Compound & Symmetry & Theory & Result \\
\hline
rhombohedral AlVO$_3$ & R32 & PBE & computed VBM–CBM gap 0.0 eV \\
cubic Zr$_4$C$_3$O & Pm$\bar{3}$m & r²SCAN & shear modulus G 173 GPa; E 415 GPa \\
monoclinic CoFeO(PO$_4$) & C2/c & r2SCAN+U & largest local moment 3.96 μB; net magnetization 0.00 T; energy of the lowest non-ferromagnetic order relative to the ferromagnetic state -70 meV per magnetic atom \\
tetragonal Ca$_2$BC$_2$ & I4/mmm & r²SCAN & ΔH$_f$ -0.1 eV/atom \\
Cs2CaH4 & I4/mmm & r²SCAN & mean atomic volume 23 Å³ per atom \\
Mg2Pt3Al & P4/mmm & r²SCAN & bulk modulus 152 GPa \\
orthorhombic Ba$_2$MgBiSb & Cmc2$_1$ & HSE06 & net spin moment 0.0 Bohr magnetons per atom \\
orthorhombic LiAlC & Pnma & HSE06 & computed VBM–CBM gap 1.6 eV \\
hexagonal AcSe & P6$_3$/mmc & r2SCAN+rVV10 & ρ$_{calc}$ 7.99 g/cm³; atomization energy per atom 5.42 eV/atom; total DOS at the Fermi energy 0.076 per eV per atom \\
orthorhombic SrCaNCl & Imma & HSE06 & computed VBM–CBM gap 2.5 eV \\
Nb4H7 & P-43m & r²SCAN & mean atomic volume 8 Å³ per atom \\
triclinic Rb$_3$B$_2$Cl$_9$ & P$\bar{1}$ & r2SCAN+rVV10 & net spin moment 0.0 Bohr magnetons per atom \\
stronalsite (Na$_2$SrAl$_4$Si$_4$O$_{16}$) & - & r²SCAN & ΔH$_f$ -3.1 eV/atom \\
CsBaBiThO6 & F-43m & r²SCAN & computed VBM–CBM gap 2.3 eV \\
trigonal CsSc(SeO$_4$)$_2$ & P$\bar{3}$ & HSE06 & ΔH$_f$ -1.6 eV/atom \\
KSiON & Pca21 & r²SCAN & mean atomic volume 13 Å³ per atom \\